Task: estimate the HSE06 result for an adatom of Au on free-standing monolayer WS2 (2H) under 2% biaxial tension (remark: such values missed their lab check).
Answer: ε(0/+) − E_v 0.45 eV, E_c − ε(0/+) 1.43 eV and defect level ε(+1/0) with respect to the vacuum level -5.58 eV

Q: What does HSE06 give for Pt(Al) in Al₄Sb₃As (space group P4̄3m) (ordered alloy) (remark: spin-orbit coupling matters here, and is left out; less sure for a partly filled d or f shell; a charge may not be stable)?
A: The ε(2-/-) − E_v is 1.40 eV and the E_c − ε(2-/-) is 0.02 eV.

Q: What does HSE06 give for N on O's site in ZrSiO4 (space group I41/amd) (remark: the host's gap may be too narrow; not checked against measurements)?
A: The ε(0/4+) − E_v is 1.61 eV, the E_c − ε(0/4+) is 4.85 eV, the ε(-/0) − E_v is 2.48 eV and the E_c − ε(-/0) is 3.98 eV.

Q: What does HISS give for N on O's site in cubic Y2O3 (space group Ia-3) (net spin 1 μB at charge +2 and 0 μB at charge +1) (remark: one charge is never the lowest (negative U); the spin is unsure; this method missed its lab check)?
A: The ε(+/2+) − E_v is 2.66 eV and the E_c − ε(+/2+) is 3.76 eV.

Task: estimate the HISS result for a Ge(Si)-v(C) pair in 4H-SiC (h site of Si, k site of C, net magnetization 0 μB in the 0 charge state and 1 μB in the -1 charge state, -1 charge state in a metastable structure) (remark: this method missed its lab check).
Answer: ε(-/0) − E_v 3.05 eV and E_c − ε(-/0) 0.63 eV

Q: What does DD-r2SCAN give for Ni(Zr) in m-ZrO₂ (N↑ − N↓ equivalent to 2 μB at q = -2 and 1 μB at q = -3)?
A: The ε(3-/2-) − E_v is 5.90 eV and the E_c − ε(3-/2-) is 0.11 eV.

Q: What does r2SCAN give for a Mg(Hf)-Y(Hf) pair in ferroelectric orthorhombic HfO₂ (most stable configuration of each charge state) (remark: not checked against measurements)?
A: The ε(-/0) − E_v is 0.26 eV, the pressure derivative of the (0/-1) level position above the valence-band maximum is -1 meV/GPa and the pressure derivative of the (0/-1) level depth below the conduction-band minimum is 12 meV/GPa.

Task: estimate the HSE06 result for C on Al's site next to a vacancy of O in alpha-Al2O3 (space group R-3c) (net spin 2 μB at charge -1 and 1 μB at charge -2) (remark: the same atoms are lower as another defect; it has rearranged away from the named sites).
Answer: ε(2-/-) − E_v 4.61 eV and E_c − ε(2-/-) 3.50 eV

Task: estimate the HSE06 result for an Au(Si)-Siᵢ pair in Si (total magnetization (μB): 1 for q = 0, 0 for q = -1, metastable minimum for q = -1) (remark: it has rearranged away from the named sites; one charge is never the lowest (negative U)).
Answer: ε(-/0) − E_v 1.14 eV and E_c − ε(-/0) 0.00 eV

Q: What does DD-RSH-CAM give for B(In) in InAl₇N₈ (space group Cm) (ordered alloy)?
A: The ε(0/+) − E_v is 1.35 eV and the E_c − ε(0/+) is 3.87 eV.

Q: What does r2SCAN give for an Al(Si)-S(O) pair in α-quartz SiO₂ (most stable configuration of each charge state) (remark: not checked against measurements)?
A: The ε(0/+) − E_v is 0.81 eV, the pressure derivative of the (+1/0) level position above the valence-band maximum is 119 meV/GPa and the pressure derivative of the (+1/0) level depth below the conduction-band minimum is -26 meV/GPa.

Task: estimate the r2SCAN with HSE06 band edges result for Ag(Sc) in bixbyite Sc₂O₃ (site 8a, first coordination shell 6 × O, average site–O distance 2.12 Å) (remark: less sure for a partly filled d or f shell; the host's gap may be too narrow).
Answer: ε(2-/-) − E_v 2.80 eV and E_c − ε(2-/-) 2.90 eV

Task: estimate the r2SCAN+rVV10 result for Cr adatom on free-standing monolayer phosphorene (remark: depends on the cell's size; the same atoms are lower as another defect; such values missed their lab check).
Answer: ε(-/0) − E_v 1.24 eV, E_c − ε(-/0) -0.21 eV and defect level ε(0/-1) with respect to the vacuum level -3.95 eV

Q: What does r2SCAN give for a Sc(Al)-Ti(Al) pair in AlN (most stable configuration of each charge state) (remark: not checked against measurements)?
A: The ε(0/+) − E_v is 3.17 eV, the pressure derivative of the (+1/0) level position above the valence-band maximum is 9 meV/GPa and the pressure derivative of the (+1/0) level depth below the conduction-band minimum is 33 meV/GPa.

Q: What does HISS give for Mn(In) in bixbyite In₂O₃ (space group Ia3̄) (In site type: 6 × O at mean 2.18 Å, spin polarization 3 μB at q = +1 and 4 μB at q = 0, metastable minimum used for q = 0) (remark: this method missed its lab check)?
A: The ε(0/+) − E_v is 1.96 eV and the E_c − ε(0/+) is 1.59 eV.

Task: estimate the HSE06 result for a Bi dopant on an Al site in ordered In$_{0.25}$Al$_{0.75}$As (space group P$\bar{4}$3m) (an ordered alloy) (remark: spin-orbit coupling matters here, and is left out).
Answer: ε(+/2+) − E_v 0.44 eV, E_c − ε(+/2+) 1.71 eV, ε(0/+) − E_v 0.93 eV and E_c − ε(0/+) 1.22 eV

Q: What does r2SCAN+rVV10+SOC give for free-standing single layer of 1T-ZrS₂ with one adsorbed palladium atom (remark: depends on the cell's size; such values missed their lab check)?
A: The ε(+/2+) − E_v is -0.32 eV, the E_c − ε(+/2+) is 1.82 eV and the defect level ε(+2/+1) with respect to the vacuum level is -7.08 eV.

Q: What does DD-r2SCAN give for N(O) in HfZrO₄ (space group Pc) (O position, neighbour shell 2 Hf + 1 Zr averaging 2.11 Å, spin moment 1 μB at q = +2, 0 μB at q = +1, metastable at q = +1)?
A: The ε(+/2+) − E_v is 2.57 eV and the E_c − ε(+/2+) is 3.76 eV.

Q: What does DD-RSH-CAM give for Tiᵢ in BiSbTe₃ (space group P2/m) (ordered alloy) (remark: an unsure finite-size correction; a lower state may be missing; spin-orbit coupling matters here, and is left out; less sure for a partly filled d or f shell; a charge may not be stable; this method missed its lab check)?
A: The ε(2+/3+) − E_v is 0.04 eV and the E_c − ε(2+/3+) is 0.43 eV.

Q: What does rev-vdW-DF2 give for Cd_B–V_N complex in free-standing monolayer h-BN (remark: such values missed their lab check)?
A: The ε(-/0) − E_v is 4.01 eV and the defect level ε(0/-1) with respect to the vacuum level is -1.96 eV.

Task: estimate the HSE06 result for As_Ga point defect in suspended monolayer GaSe (remark: such values missed their lab check).
Answer: ε(0/+) − E_v 0.65 eV, E_c − ε(0/+) 2.20 eV, defect level ε(+1/0) with respect to the vacuum level -5.66 eV, ε(-/0) − E_v 2.36 eV, E_c − ε(-/0) 0.49 eV and defect level ε(0/-1) with respect to the vacuum level -3.95 eV

Task: estimate the HISS result for an Al(Zn)-Li(Zn) pair in InGaZnO₄ (space group P2/m) (ordered cation arrangement, net magnetization 1 μB (q = +1), 0 μB (q = 0)) (remark: this method missed its lab check).
Answer: ε(0/+) − E_v 0.80 eV and E_c − ε(0/+) 3.24 eV

Q: What does G₀W₀@r2SCAN + r2SCAN relaxation energies give for Rh(Mg) in rutile MgF₂ (remark: less sure for a partly filled d or f shell; the host's gap may be too narrow; not converged with the cell's size; not checked against measurements)?
A: The ε(0/+) − E_v is 6.06 eV.

Q: What does DD-RSH-CAM give for Pd(Al) in YAl₃N₄ (space group Cm) (ordered alloy, Wyckoff position 2a, coordinated by 4 N at an average distance of 1.95 Å) (remark: less sure for a partly filled d or f shell)?
A: The ε(2+/3+) − E_v is 1.15 eV, the E_c − ε(2+/3+) is 3.11 eV, the ε(0/2+) − E_v is 1.34 eV, the E_c − ε(0/2+) is 2.92 eV, the ε(-/0) − E_v is 1.93 eV and the E_c − ε(-/0) is 2.33 eV.